First-principles data

| formula | symmetry | system | method | remark | result |
|---|---|---|---|---|---|
| Na3MnNi2O6 | C2/m | - | PBE+U | - | formation energy -1.64 eV/atom |
| In2GaAlSe6 | Cm | - | PBE+D3 | doubtful: it includes the strain energy of another functional's geometry | formation energy -0.58 eV/atom |
| Ba2HfPbO6 | P4/mmm | +2.4% strain along [001], no Poisson relaxation | r2SCAN+SOC | - | mean electron effective mass 0.19 m_e |
| Tl2Ga2SSe3 | P3m1 | - | PBEsol+D3(BJ) | doubtful: the gap is so narrow that the bands may be crossed or inverted | calculated smallest direct gap 0.211 eV |